Calculations on SrPb2O2Br2 (space group C2/m) with r2SCAN+rVV10 yield a conduction-band effective mass of 0.50 m0. Calculations on Ca2Zn3Se4Te (space group R3m) with HSE yield a calculated band gap of 1.5 eV. Calculations on CuMgP (space group F-43m) with PET-OMAD-S (machine-learned potential) yield a frequency of the lowest Γ-point optical mode (negative values denote imaginary frequencies) of 127.5 cm^-1. Calculations on Al3InSb4 (space group P3m1) with r²SCAN yield a V/N of 31 Å³/atom. Calculations on PoGa2Te4 (space group I4/m) with GGA-PBEsol yield a ΔEf of -0.2 eV per atom. With RPA@r2SCAN, we obtain for Pt2HfB2 (space group I4/mmm) a ΔEf of -0.5 eV per atom. With PET-OMat-S (machine-learned potential), we obtain for BaIr2Sb2 (space group I4/mmm) a frequency of the lowest Γ-point optical mode (negative values denote imaginary frequencies) of 64.94 cm^-1. Calculations on InCdPSe (space group R3m) with PET-OMAD-S (machine-learned potential) yield a frequency of the lowest Γ-point optical mode (negative values denote imaginary frequencies) of 42.75 cm^-1, a mean κ_lat (T = 300 K) of 11.11 W m-1 K-1, a κL perpendicular to c at room temperature of 10.91 W m-1 K-1, a lattice thermal conductivity κL along c at room temperature of 11.50 W m-1 K-1 and a Tr(κL)/3 at room temperature with zero isotopic mass variance of 11.29 W m-1 K-1. Calculations on Zn3Si (space group Cmmm) with HSE yield a density of states within about 0.2 eV of the Fermi energy of 0.280 states/eV per atom and an average band velocity magnitude at EF of 12.28 10⁵ m/s. Calculations on AuAgMg2Ba (space group I4mm) with GGA-PBEsol (remark: without LO-TO splitting) yield a highest optical phonon frequency at Γ of 245 cm^-1. With r²SCAN, we obtain for Ga2Cu2MgSr (space group P-3m1) an out-of-plane (c-axis) ρλ product of 83.60 10⁻¹⁶ Ω m². With GGA-PBEsol, we obtain for Li3YAs2 (space group P-3m1) a shear modulus (VRH average) of 49.00 GPa, an E_Hill of 114.8 GPa, a c11 of 132.5 GPa, a c12 of 23.84 GPa, a c13 of 23.05 GPa and a c33 of 120.6 GPa. With HSE, we obtain for WTe3Se8 (space group R-3m) (at 2 GPa) a calculated band gap of 0.0 eV. Calculations on IrRuNbMg (space group F-43m) with GGA-PBEsol yield a ΔEf of -0.4 eV per atom. Calculations on Ta2Si (space group I4/mcm) with vdW-DF3-opt2 yield a frequency of the lowest Γ-point optical mode (negative values denote imaginary frequencies) of 104.9 cm^-1. Calculations on rocksalt GaN (under biaxial strain of +4.5% in the (110) plane, other dimensions fixed) with r²SCAN yield a frequency of the lowest Γ-point optical mode (negative values denote imaginary frequencies) of -149.7 cm^-1.